Simulation summary

compound & symmetry & system & functional & remark & result \\
\hline
Tl2Ga2SeTe3 & Cmmm & - & revPBE & doubtful: it includes the strain energy of another functional's geometry & formation energy from the elements -0.42 eV per atom \\
rock-salt SrSe & Fm-3m & +2% biaxial strain in the (001) plane & PET-MAD-S 1.6 (machine-learned potential) & - & E(ε) − E(0) 8.077 meV per atom; mean in-plane normal stress in the tension-positive convention 1.991 GPa \\